DFT results

BaSrZnTeO6 (Cm)
functional: GGA-PBEsol
static dielectric constant: 25.1

AuK$_2$As (Cmcm)
functional: HLE17
remark: doubtful
hole mass (harmonic mean over directions): 2.059 m_e

Au$_2$Pt$_3$ (P-3m1)
functional: PET-OMAD-S (machine-learned potential)
remark: without LO-TO splitting
highest zone-center phonon: 164 cm⁻¹

BeTe (F-43m)
functional: r²SCAN
lattice constant a: 5.663 Å
density: 4.997 g/cm³
mean distance to the nearest neighbour: 2.452 Å
shortest distance from Be to another atom: 2.452 Å
measured: a = 5.6 Å (zincblende), density 5.09 g/cm³ (zincblende, calculated density)

Ru$_4$Nb$_5$Hf$_3$ (I4/mmm), uniaxial [001] strain of +1%
functional: HSE
computed band gap: 0.00 eV

ZrWSiGe (Pmm2)
functional: r²SCAN
density of states within about 0.2 eV of the Fermi level: 0.390 states/eV per atom

ordered Ga$_{0.25}$Al$_{0.75}$P$_{0.5}$Sb$_{0.5}$ (P-4m2)
functional: r²SCAN
computed band gap: 1.10 eV

AlMoNbTa (P4mm)
functional: GGA-PBEsol
resistivity times mean free path, ρλ (mean over directions): 12.93 10⁻¹⁶ Ω m²
resistivity times mean free path, ρλ (in the basal plane): 11.46 10⁻¹⁶ Ω m²
resistivity times mean free path, ρλ (along c): 17.36 10⁻¹⁶ Ω m²
Poisson's ratio (Hill average): 0.322
longitudinal speed of sound in a polycrystal: 5.425 km/s
transverse speed of sound in a polycrystal: 2.779 km/s

CuBa$_2$O$_2$F$_2$ (I4/mmm)
functional: GGA-PBEsol
elastic constant C33: 138.4 GPa
elastic constant C44: 25.43 GPa
Poisson's ratio (Hill average): 0.311
longitudinal speed of sound in a polycrystal: 4.758 km/s
transverse speed of sound in a polycrystal: 2.490 km/s
elastic Debye temperature: 331.9 K

Al$_3$CuNi$_2$ (Cmmm), at a pressure of 10 GPa
functional: HSE
computed band gap: 0.00 eV

AgCsO$_2$ (Pmmm)
functional: HSE
computed band gap: 2.18 eV

CuCd2GaS4 (I-4), on the lattice of CuHg2GaS4
functional: r²SCAN
remark: without LO-TO splitting
highest zone-center phonon: 337 cm⁻¹

Fe2Ni3Ag (P4/mmm)
functional: PBEsol+SOC
density of states within about 0.2 eV of the Fermi level: 0.785 states/eV per atom
largest spin moment on one atom: 2.580 μB
largest orbital moment on one atom, in size: 0.056 μB

Al$_2$Ti (Cmcm), fixed MoAl$_2$ cell
functional: TM
computed band gap: 0.00 eV

CuRhW$_2$ (I4/mmm)
functional: MACE-MPA-0 (machine-learned potential)
lowest optical phonon at the zone centre (negative if imaginary): 101.4 cm⁻¹

Al$_2$GaIn$_3$P$_6$ (P3m1)
functional: GGA-PBEsol
hole mass (harmonic mean over directions): 0.287 m_e
shear modulus (Hill average): 37.64 GPa
Young's modulus (Hill average): 96.73 GPa
elastic constant C11: 128.2 GPa
elastic constant C12: 52.33 GPa

HgPb$_5$Te$_6$ (C2/m)
functional: LDA
remark: doubtful: it includes the strain energy of another functional's geometry
formation energy: -0.26 eV per atom

GaZnCsF$_6$ (P312), fixed CsZnAlF$_6$ cell
functional: r²SCAN
remark: without LO-TO splitting
highest zone-center phonon: 530 cm⁻¹

ordered W$_{0.5}$Mo$_{0.5}$Co (Cmmm)
functional: HSE
remark: doubtful: it includes the strain energy of another functional's geometry
formation energy: 0.46 eV per atom

Zr$_2$FeLiO$_6$ (R3)
functional: r²SCAN
volume: 11.5 Å³ per atom

PtNi$_2$ (P-3m1)
functional: r²SCAN
volume: 12.5 Å³ per atom

ordered W$_{0.75}$Mo$_{0.25}$C (Amm2)
functional: BEEF-vdW
formation energy: -0.17 eV per atom

ZnCa$_2$N$_2$ (C2/m)
functional: r²SCAN
density: 3.529 g/cm³
mean distance to the nearest neighbour: 2.089 Å
lattice constant a: 11.14 Å
lattice constant b: 4.898 Å
lattice constant c: 7.097 Å
β of the conventional cell: 122.5 °

SrCaO2 (R-3m)
functional: AM05
elastic Debye temperature: 525.8 K